First-principles data

Compound  Case  Functional  Remark  Result
amorphous InGaZnO4 of low density (4.75 g/cm³)  O atom (bonded to 2 In and 2 Zn at 1.99 to 2.19 Å), defect-free, quenched sample 6  HSE06 on r2SCAN geometries  such values missed their lab check; a learned potential made the glass  quadrupole coupling C_Q of ¹⁷O -2.23 MHz
amorphous SiO2 with 4.1 OH/nm²  reaction O-[C3H9Si]* + Hf(MeCp)2Me(OMe) → O-Hf(MeCp)2(OMe)* + [C3H9Si]Me (Hf(MeCp)2Me(OMe) = methoxo(methyl)bis(methylcyclopentadienyl)hafnium) at a full inhibitor layer of (dimethylamino)trimethylsilane (bound by SiMe3(NMe2) + H* → SiC3H9* + C2H7N; 2.8 per nm²), 1.45 nm² of surface per supercell  ωB97M-V//r2SCAN+rVV10  not checked against measurements; from a constrained structure, not a true saddle; one patch of a glass that a learned potential made; the slab has a lower form  transition-state energy (relative to the separated reactants) 2.79 eV; activation barrier (from the adsorbed state) 3.63 eV